Computed values

Compound & Symmetry & Theory & Formation energy [eV per atom] \\
\hline
Hg5S2Te3 & I-4m2 & DFT (LDA) & -0.16 \\
InTi2 & Cmcm & MS-PBEl & -0.20 \\